{"formula": "Ni substituting for Al at the Σ5 (310)[001] symmetric tilt grain boundary in L12 Al3Sc", "case": "substituting for Al 2.5 Å from the boundary plane, one solute atom per 1.06 nm²", "xc": "r2SCAN", "remark": "not checked against measurements", "segregation energy from a substitutional site in bulk Al3Sc (negative if bound) [eV]": -0.66}